Simulation summary

In6S2Te7 (C2/m) was studied in LDA (remark: doubtful: it relaxed to a cell whose proportions differ from the given one's by over 8%), where its heat of formation equals -0.4 eV/atom. SrAgAs (P-6m2) was studied in r²SCAN, where its bulk modulus equals 55 GPa. Ti2CrRuN4 (P3m1) was studied in r²SCAN, where its mass density equals 6.768 g/cc, its nearest-neighbor distance averaged over all atoms equals 2.069 Å, its a-axis length equals 2.854 Å, its c-axis lattice parameter equals 10.60 Å and its mean bond length between the Ti site and its 6 nearest neighbours equals 2.113 Å. Within vdW-DF-cx, MoZn6 (Fm-3m) is found to have a bulk modulus of 113 GPa. Within PET-OMAD-S (machine-learned potential), MgScS2 (R-3m) is found to have an elastic tensor component C44 of 64.56 GPa, an isotropic Poisson ratio (VRH) of 0.261, a longitudinal acoustic velocity (polycrystalline average) of 6.928 km s⁻¹, a shear sound speed (polycrystalline) of 3.940 km s⁻¹ and a Debye temperature derived from elastic moduli of 504.6 K. Within GGA-PBEsol, BeP2 (P21/c) (+1% biaxial strain in the (010) plane, other dimensions held) (remark: doubtful) is found to have an electron effective mass of 0.47 m₀. Within r2SCAN+D3(BJ), PtNb2Se6 (C2/m) (under an applied pressure of 2 GPa) is found to have a mean atomic volume of 21 Å³ per atom. CoNi4Ru3 (Cmm2) was studied in PET-OMat-S (machine-learned potential), where its GH equals 106.4 GPa, its modulus of elasticity (Hill average) equals 273.4 GPa, its isotropic Poisson ratio (VRH) equals 0.284, its longitudinal acoustic velocity (polycrystalline average) equals 5.840 km s⁻¹, its shear sound speed (polycrystalline) equals 3.205 km s⁻¹ and its Debye temperature derived from elastic moduli equals 465.2 K. Within r²SCAN, NaHgN3O6 (R3) (remark: doubtful: two programs disagree under PBEsol) is found to have an electron effective mass of 0.45 m₀. L10 NiPt (+1.2% biaxial strain parallel to (100)) was studied in PET-OMat-S (machine-learned potential), where its mean atomic volume equals 14 Å³ per atom. Within LDA, K2ScH5 (P4/mmm) is found to have a calculated Eg^dir of 1.806 eV. Cd4S2SeTe (P3m1) (-3% uniaxial strain along [0001]) was studied in LDA, where its mean atomic volume equals 27 Å³ per atom. Pt3Ge (P63/mmc) was studied in PET-OMat-S (machine-learned potential), where its heat of formation equals -0.1 eV/atom. Within GGA-PBEsol, TaNiP (Pnma) is found to have a mean atomic volume of 13 Å³ per atom. Sr2WTiO6 (C2/m) (uniaxial strain ∥ [100]: -1.6%) was studied in GGA-PBEsol, where its maximum first-shell bond length around oxygen equals 1.972 Å and its average lateral strain equals 0.481 %. AuCu (Pm-3m) (+1.2% biaxial strain parallel to (001)) was studied in LDA (VWN), where its DOS within ~0.2 eV of EF equals 0.307 states/eV per atom and its ⟨vF⟩ equals 10.67 10⁵ m/s. Within MS0, NiFe3O6 (Cmmm) (-3% uniaxial strain along [001]) is found to have a DOS within ~0.2 eV of EF of 0.170 states/eV per atom, a spin polarisation in the vicinity of the Fermi level of -28.00 % and a largest atomic spin magnetic moment of 4.005 μB. ordered Ge0.75Si0.25C (P-6m2) (uniaxial strain ∥ [11-20]: +1%) was studied in GFN1-xTB (tight binding) (remark: doubtful: it relaxed to a cell whose proportions differ from the given one's by over 8%), where its calculated electronic band gap equals 1.9 eV. Within GGA-PBEsol, Nb4Au3 (P6/mmm) is found to have a DOS within ~0.2 eV of EF of 0.947 states/eV per atom, a GH of 74.33 GPa, a modulus of elasticity (Hill average) of 198.5 GPa, an elastic tensor component C11 of 296.9 GPa, an elastic tensor component C12 of 189.0 GPa and an elastic tensor component C13 of 119.0 GPa. TiInCl6 (R-3) was studied in SevenNet-l3i5 (machine-learned potential), where its GH equals 15.40 GPa, its modulus of elasticity (Hill average) equals 36.09 GPa, its isotropic Poisson ratio (VRH) equals 0.172, its longitudinal acoustic velocity (polycrystalline average) equals 3.532 km s⁻¹, its shear sound speed (polycrystalline) equals 2.223 km s⁻¹ and its Debye temperature derived from elastic moduli equals 249.1 K. Co3Si (Pm-3m) (ferromagnetic order) was studied in HSE12s, where its calculated electronic band gap equals 0.0 eV. In experiments on Co3Si (phase not stated), the band gap is 0 eV (metallic, no gap). Within SevenNet-0+D3(BJ) (machine-learned potential), KZnCoH6 (P312) (on the lattice of RbZnCoH6) (remark: doubtful: it relaxed to a cell whose proportions differ from the given one's by over 8%) is found to have a bulk modulus of 37 GPa. Within r2SCAN+D3(BJ), SnS2 (R-3m) (under an applied pressure of 2 GPa) is found to have a calculated Eg^dir of 1.958 eV. In experiments on SnS2 (CdI2 type, P-3m1) at ambient pressure, the smallest direct gap is 2.88 eV (single crystal, forbidden direct transitions, optical absorption). Within rev-vdW-DF2, SnPtS2Te2 (P2/m) (+2.4% biaxial strain parallel to (001)) is found to have an a-axis length of 5.886 Å, a lattice parameter b of 4.026 Å, a c-axis lattice parameter of 6.586 Å, a mass density of 6.793 g/cc, a nearest-neighbor distance averaged over all atoms of 2.562 Å and a minimum first-shell distance around Pt of 2.411 Å. Within GGA-PBEsol, SO2 (Ima2) is found to have a calculated Eg^dir of 3.129 eV. Within r2SCAN+D3(BJ), ZrTe5 (Cmcm) (-3% biaxial strain in the (001) plane) is found to have a maximum first-shell bond length around tellurium of 3.582 Å and an out-of-plane strain normal to (001) of 1.458 %. Within r²SCAN, MnWO4 (P2/c) (remark: doubtful) is found to have an electron effective mass of 2.42 m₀. Ca2TiBiSe6 (R-3) was studied in r2SCAN-L, where its calculated electronic band gap equals 0.0 eV. Ga2Sb2Se3Te3 (P2/m) was studied in HSE06+D3(BJ) (remark: doubtful: it includes the strain energy of another functional's geometry), where its heat of formation equals -0.2 eV/atom. Within r²SCAN, CsRb2CdF5 (Immm) is found to have a median ħω of optical transitions of 14.74 eV. Within GGA-PBEsol, BaSrZr2O6 (Imm2) (uniaxial strain ∥ [100]: +1%) is found to have an energy difference ΔE with respect to the unstrained lattice of 0.892 meV/atom and an axial stress under uniaxial loading (tensile positive) of 2.212 GPa. VOBr2 (Immm) (NSP calculation) was studied in rev-vdW-DF2, where its DOS within ~0.4 eV of EF equals 0.659 states/eV per atom and its energy relative to the ferromagnetically initialized configuration equals 131.7 meV per V atom.